First-principles data

rhombohedral phosphorus(V) sulfide in R3c / TASK / calculated min. direct gap minus Eg (TASK mGGA): 0.00 eV
K2Ca2NClF2 in R-3m / TASK / calculated min. direct gap minus Eg (TASK mGGA): 0.00 eV